Computed values

We ran r2SCAN meta-GGA on the (001) surface of YRhGe2 in Immm (ending in 2 Y over 2 Ge and, on the other side, ending in 2 Ge over 2 Rh) and found that its mean E_surf is 1.37 J m⁻² and its tensile surface stress averaged over both faces and all in-plane directions is 0.2 N/m.
When the (110) face of Cu2CdSiTe2S2 in C2 (top layer a half-occupied layer of Te, then Cu and, on the other side, top layer a half-occupied layer of Te, then Cd) is calculated with r2SCAN meta-GGA, the mean E_surf is 0.50 J m⁻² and the tensile surface stress averaged over both faces and all in-plane directions is 0.2 N/m.
We ran r2SCAN+rVV10 on the (101) face of La2RhBi4 in P-4m2 (top layer Bi, then RhBi and, on the other side, top layer Bi, then Bi and La) and found that its mean E_surf is 0.86 J m⁻² and its tensile surface stress averaged over both faces and all in-plane directions is 1.1 N/m.
When the (001) surface of In3AlN4 in Cm (ending in In over N and N and, on the other side, ending in In over N) is calculated with r2SCAN meta-GGA, the mean E_surf is 2.14 J m⁻² and the tensile surface stress averaged over both faces and all in-plane directions is 1.1 N/m.